Computed values

| compound | system | method | remark | added thermal resistivity at 300 K [m K/kW] |
|---|---|---|---|---|
| beta-trisilicon tetranitride | P-on-Si substitution, charge state +1, free-carrier scattering neglected, defect concentration 1 × 10²⁰ cm⁻³, directionally averaged | PBEsol (partly with r2SCAN force constants) + T-matrix and Boltzmann transport | the same calculation in r2SCAN missed its lab check on dopants that give free carriers; the defect's scattering is probably a little low; this method makes the pure crystal's conductivity far too high | 0.54 |